| Crystal | Symmetry | System | Method | Result |
|---|---|---|---|---|
| Ir₃CdSn₄ | Pmn2₁, no. 31 | - | LDA | density 12.11 g/cm³; energy above competing phases 89 meV/atom; states at Fermi level 0.45 per eV per atom |
| CuTcO₄ | P3₁21, no. 152 | - | r²SCAN+U+rVV10 | density 4.15 g/cm³; energy above competing phases 41 meV/atom |
| (H₃O)₈CuSn₄Cl₂₃·32H₂O | P1, no. 1 | - | r²SCAN+rVV10 | density 2.03 g/cm³; energy above competing phases 14 meV/atom; cohesive energy 3.43 eV/atom |
| MoTeO₆ | R3̄, no. 148 | - | r2SCAN | density 5.50 g/cm³; energy above competing phases 56 meV/atom; cohesive energy 4.56 eV/atom |
| Sc₂Hf₃Pt₃Cu₂Sn₅ | C2, no. 5 | - | r2SCAN | density 10.30 g/cm³; energy above competing phases 30 meV/atom; cohesive energy 5.42 eV/atom |
| Cu2Bi3I2 | R-3m | - | r²SCAN+rVV10 | density 7.69 g/cm³; energy above competing phases 260 meV/atom; cohesive energy 2.62 eV/atom; states at Fermi level 0.53 per eV per atom |
| Al₂CS | Pna2₁, no. 33 | - | r²SCAN+rVV10 | density 2.68 g/cm³; energy above competing phases -35 meV/atom; cohesive energy 5.30 eV/atom |
| BiInS | C2/m | - | optB86b-vdW | density 6.70 g/cm³; energy above competing phases 51 meV/atom |
| Rb₂Ba₂Ca₃H₁₂ | R3̄, no. 148 | - | r2SCAN | density 2.89 g/cm³; energy above competing phases 40 meV/atom; cohesive energy 2.63 eV/atom |
| RuNbO₄ | I4₁md, no. 109 | - | r2SCAN | density 6.39 g/cm³; energy above competing phases 17 meV/atom; cohesive energy 6.11 eV/atom; states at Fermi level 0.11 per eV per atom |
| KCuO₂ | Pnma, no. 62 | - | r²SCAN+U | density 3.16 g/cm³; energy above competing phases 16 meV/atom |
| Heusler Fe₂TiAl | - | - | r2SCAN | density 6.38 g/cm³; energy above competing phases 43 meV/atom; states at Fermi level 0.78 per eV per atom |
| TaW₅TcO₂₁ | P1, no. 1 | - | r2SCAN | density 6.46 g/cm³; energy above competing phases 15 meV/atom; cohesive energy 6.31 eV/atom |
| Si5C5H2 | P3m1 | - | r²SCAN+rVV10 | density 2.74 g/cm³; energy above competing phases 26 meV/atom; cohesive energy 5.88 eV/atom |
| Pt2AuSe6 | C2/m | - | r²SCAN+rVV10 | density 9.46 g/cm³; energy above competing phases 54 meV/atom; cohesive energy 3.82 eV/atom; states at Fermi level 0.50 per eV per atom |
| Sc₂GeN₂ | P4/nmm, no. 129 | NM calculation | r2SCAN | density 4.38 g/cm³; cohesive energy 5.77 eV/atom; states at Fermi level 0.174 per eV per atom |